With r2SCAN meta-GGA, we obtain for Cd2ZnPbSSe3 (space group No. 6) a mean electron mass of 0.42 m_e.
Calculations on ordered Ba0.2Ca0.8Te (space group No. 12) with PBEsol+D3 (remark: doubtful) yield a mean electron mass of 0.32 m_e.
Calculations on Ca2MgTe2S (space group Immm) with GGA-PBEsol (remark: doubtful) yield a mean electron mass of 0.42 m_e.
Calculations on Mo2Nb2O11 (space group No. 166) with rVV10 yield a mean electron mass of 0.69 m_e.
With GGA-PBEsol, we obtain for ordered Rb0.5K1.5TeBr4I2 (space group No. 6) a mean electron mass of 0.49 m_e.
Calculations on B6P (space group R-3m) with WC yield a mean electron mass of 0.37 m_e.
Calculations on YLi2O6I (space group No. 148) with r2SCAN meta-GGA yield a mean electron mass of 0.99 m_e.
Calculations on a two-dimensional (2D) nanosheet of GaSF (space group No. 156) (1 layer) with rVV10 yield a mean electron mass of 0.21 m_e.